Simulation summary

the gas-phase reaction YCp3 + NH3 → YCp2(NH2) + CpH by ωB97M(2)//PBE0-D3(BJ) (remark: not checked against measurements) => reaction enthalpy at 298 K 91.3 kJ/mol
gas-phase reaction ZnH(iBu) → Zn + isobutane by ωB97M(2)//PBE0-D3(BJ) (remark: not checked against measurements) => reaction enthalpy at 298 K -37.0 kJ/mol
gas-phase reaction Cu(NEt2) → CuH + EtN=CHMe by PBE0-D3(BJ) (remark: not checked against measurements) => reaction enthalpy at 298 K 61.3 kJ/mol, reaction entropy at 298 K and 1 bar 154 J/(mol K)
abstraction reaction SiBr$_{4}$ + CH$_{3}$ → SiBr$_{3}$ + CH$_{3}$Br in the gas phase by CCSD(T)//ωB97X-D3(BJ) => enthalpy of reaction at 298 K 80.6 kJ/mol
ligand exchange between TaI$_{5}$ and SiH$_{3}$N(CH$_{3}$)$_{2}$ to give Ta(N(CH$_{3}$)$_{2}$)I4 and SiH$_{3}$I in the gas phase by PW6B95-D3(BJ)//ωB97X-D3(BJ) (remark: not checked against measurements) => enthalpy of reaction at 298 K -34.5 kJ/mol
the gas-phase reaction HfCpCl3 + SiF(OSiH3)3 → HfCpCl2F + SiCl(OSiH3)3, second reactant: a molecular model of a fluoride; surface modeled: silica by r²SCAN-D4//ωB97X-D3(BJ) (remark: not checked against measurements) => enthalpy of reaction at 298 K 32.4 kJ/mol
gas-phase reaction MoO2Br2 + Si(OH)(NH2)3 → MoO2(OSi(NH2)3)Br + HBr, second reactant: a molecular model of a silanol on nitride; surface modeled: silicon nitride by r²SCAN-D4//ωB97X-D3(BJ) (remark: not checked against measurements; the new group bends back onto the metal, which a surface may not allow) => enthalpy of reaction at 298 K -8.6 kJ/mol
gas-phase reaction HCl → Cl + H by CCSD(T)//PBE0-D3(BJ) (remark: not checked against measurements) => reaction enthalpy at 298 K 426.8 kJ/mol